First-principles data

Crystal  Case  Method  Remark  Reaction threshold energy from thermochemistry at 0 K [eV]
the gas-phase dissociative electron attachment e⁻ + RhCp(chd) → Rh(chd)⁻ + Cp  chd: 1,3-cyclohexadiene  PBE0-D3(BJ)//ωB97X-D3(BJ)  not checked against measurements  4.00
reaction NiI(NH2)(g) + e⁻ → Ni(NH2)⁻(g) + I(g)  -  ωB97M-V//ωB97X-D3(BJ)  not checked against measurements; a ground state's spin is unsure  2.21
gas-phase dissociative electron attachment e⁻ + ZnEt(OtBu) → ZnEt⁻ + OtBu  -  B2GP-PLYP-D3(BJ)//ωB97X-D3(BJ)  not checked against measurements  3.13
gas-phase dissociative ionization e⁻ + AlCl3(thf) → AlCl2(thf) + Cl⁺ + 2 e⁻  thf: tetrahydrofuran  B2GP-PLYP-D3(BJ)//ωB97X-D3(BJ)  not checked against measurements  18.24